Formula, Space group, Functional, Result
strontium metaborate, #167, r2SCAN+rVV10, lowest optical phonon frequency ω_opt(Γ) 44 1/cm; maximum phonon frequency ω_max at Γ (with NAC) 1547 1/cm
NiO, Fm-3m, r2SCAN+U, lowest optical phonon frequency ω_opt(Γ) 390 1/cm
InS6Sb3, #11, r2SCAN+rVV10, lowest optical phonon frequency ω_opt(Γ) 17 1/cm; maximum phonon frequency ω_max at Γ (with NAC) 345 1/cm; mean polar phonon frequency 86 1/cm
MgMnS2, #31, r2SCAN+rVV10, lowest optical phonon frequency ω_opt(Γ) 45 1/cm